DFT results

According to r2SCAN+rVV10, Cs3AsTe3 [C2/c] has a D_calc of 4.62 g cm⁻³, an E_compound − E_competing phases of 8 meV atom⁻¹ and a cohesive energy of 2.79 eV atom⁻¹. At the r²SCAN level, Li8Mg3CdSi4Te16 [P-4] shows a D_calc of 4.01 g cm⁻³, an E_compound − E_competing phases of 2 meV atom⁻¹ and a cohesive energy of 3.03 eV atom⁻¹. At the r²SCAN level, PbCu2SiTe4 [P3121] shows a D_calc of 6.19 g cm⁻³, an E_compound − E_competing phases of 81 meV atom⁻¹ and a cohesive energy of 3.19 eV atom⁻¹. According to r2SCAN+U+rVV10, spinel MgCo2O4 has a D_calc of 5.21 g cm⁻³ and an E_compound − E_competing phases of -21 meV atom⁻¹. In experiments on Gd2Mo3O12 (phase not stated), the density is 4.6 g/cm³. At the r²SCAN level, α-Gd2Mo3O12 shows a D_calc of 5.64 g cm⁻³, an E_compound − E_competing phases of -20 meV atom⁻¹ and a cohesive energy of 6.17 eV atom⁻¹. At the r²SCAN level, Co3Pt [I4/mmm] shows a D_calc of 12.71 g cm⁻³, an E_compound − E_competing phases of 51 meV atom⁻¹, a cohesive energy of 5.03 eV atom⁻¹ and a density of states at the Fermi level of 0.80 per eV per atom. According to r²SCAN, Na4Tl4Al6Si6O24BrF [R3] has a D_calc of 3.87 g cm⁻³, an E_compound − E_competing phases of 12 meV atom⁻¹ and a cohesive energy of 5.64 eV atom⁻¹. At the r²SCAN level, MnRhSn [P63/mmc] shows a D_calc of 9.21 g cm⁻³, an E_compound − E_competing phases of 26 meV atom⁻¹, a cohesive energy of 4.38 eV atom⁻¹ and a density of states at the Fermi level of 0.38 per eV per atom.